* TaCu3Te2Se2 (#35): Boltzmann equation in r²SCAN fractional contribution of intermode tunnelling to κ_ph at room temperature from the phonon Boltzmann equation in r2SCAN 1.18 %, anisotropy factor κ_lat(max)/κ_lat(min) at room temperature from the BTE with the r2SCAN meta-GGA 1.10, 300 K lattice thermal conductivity (LTC) in the lowest-κ direction from r2SCAN Boltzmann transport calculations 3.97 W m⁻¹ K⁻¹, r2SCAN average phonon linewidth-to-frequency ratio at room temperature 1.6 %, average κ_L at room temperature (BTE, r2SCAN) 4.18 W m⁻¹ K⁻¹